DFT results

C$_{10}$H$_6$S$_2$ (P-1)
functional: HSE06+D3
calculated lowest direct bandgap: 3.333 eV

orthorhombic lanthanum orthotantalate
functional: MS-PBEl
calculated lowest direct bandgap: 3.727 eV

HgMg4S5 (I-4)
functional: DSH
calculated lowest direct bandgap: 4.129 eV

W$_3$Se$_4$STe (Cm)
functional: GFN1-xTB (tight binding)
remark: doubtful: it relaxed to a cell whose proportions differ from the given one's by over 8%
calculated lowest direct bandgap: 1.435 eV

AgAlGeS$_4$ (C2)
functional: HSEsol
calculated lowest direct bandgap: 2.645 eV

LiBa2CuAs2 (P-6m2), on the lattice of LiBa2CuP2
functional: evGW@r²SCAN
calculated lowest direct bandgap: 0.912 eV

zircon (ZrSiO$_4$)
functional: DFT-HSE06
calculated lowest direct bandgap: 6.802 eV

cesium silver cadmium selenide CsAgCdSe$_2$ (I-4m2)
functional: DFT-HSE06
calculated lowest direct bandgap: 1.736 eV
median energy of optical transitions: 6.209 eV

Pb3Cd2S5 (I4/mmm)
functional: HISS+SOC
calculated lowest direct bandgap: 0.885 eV

SnGe2SeTe2 (Immm)
functional: LAK
remark: doubtful: the gap is so narrow that the bands may be crossed or inverted
calculated lowest direct bandgap: 0.082 eV

titanium cobalt iridium phosphide Ti$_4$Co$_3$IrP$_4$ (P-43m), using the Ti$_4$Co$_3$IrAs$_4$ cell parameters
functional: RS-DDH
calculated lowest direct bandgap: 1.233 eV
median energy of optical transitions: 3.502 eV

C$_4$H$_5$N$_3$O$_5$ (P-1), ε$_{biax}$ = +1.5% in the (001) plane
functional: DSH
calculated lowest direct bandgap: 5.670 eV

LT-TiPtGe, uniaxial ε_[110] = +1.5%, ε$_⊥$ = 0
functional: DD-RSH-CAM
calculated lowest direct bandgap: 2.339 eV

ThSeF$_2$ (Pmmn), using the ThSF$_2$ cell parameters
functional: DFT-HSE06
calculated lowest direct bandgap: 3.584 eV
directionally averaged hole effective mass (harmonic mean): 0.495 m_e

rubidium potassium magnesium phosphide Rb$_2$K$_2$MgP$_2$ (R-3m)
functional: DFT-PBEsol
calculated lowest direct bandgap: 0.670 eV

Pb$_3$GeS$_4$ (Pmn2$_1$)
functional: DFT-r2SCAN
calculated lowest direct bandgap: 1.164 eV

LaAlS3 (R-3c), +1.5% uniaxial strain along [1-100]
functional: DFT-HSE06
remark: doubtful: the cells may differ in a second way, such as a distortion that only some of them made, so their differences needn't come from the stated change
calculated lowest direct bandgap: 2.178 eV

Al$_8$N$_4$AsP$_3$ (Cm)
functional: DFT-HSE06
calculated lowest direct bandgap: 0.723 eV

Ba2CaS3 (P-3m1)
functional: DFT-PBEsol
calculated lowest direct bandgap: 2.254 eV

ilmenite-type zinc metagermanate (R-3)
functional: GW (G₀W₀@r²SCAN)
calculated lowest direct bandgap: 4.941 eV

zinc monoselenide, starting from the R3m structure
functional: WC
calculated lowest direct bandgap: 1.171 eV
observed: band gap = 2.82 eV (zincblende, direct)

SrZnAsH (R-3m), using the CaZnAsH cell parameters
functional: DFT-HSE06
calculated lowest direct bandgap: 2.331 eV

Na$_2$MgCl$_2$Br$_2$ (Cmmm)
functional: DFT-r2SCAN
calculated lowest direct bandgap: 5.435 eV

hexagonal strontium nickelate (P6$_3$/mmc), ε$_{biax}$ = +1.6% in the (11-20) plane
functional: DFT-PBEsol
calculated lowest direct bandgap: 1.251 eV